Within DFT-HSE06, CdB2O4 in I4/m (ε_[001] = -2.4%, uniaxial) is found to have an a-axis lattice constant of 6.049 Å, a c of 3.953 Å, a density ρ of 4.547 g cm⁻³, an average distance from each atom to its closest neighbor of 1.576 Å, a minimum first-shell coordination distance d_min of B of 1.467 Å and a distance from B to its farthest first-shell neighbor of 1.467 Å. Within rSCAN, ScBN2 in Aem2 (remark: doubtful: it includes the strain energy of another functional's geometry) is found to have a ΔEf of -1.41 eV/atom. Within DFT-r2SCAN, Ce2Rh3Al in R-3m is found to have a calculated bandgap energy of 0.00 eV. Ba3Ga2Ge2 in Immm was studied in DFT-r2SCAN, where its lowest q = 0 optical phonon frequency ν_opt (minus sign if imaginary) equals 51.70 cm^-1.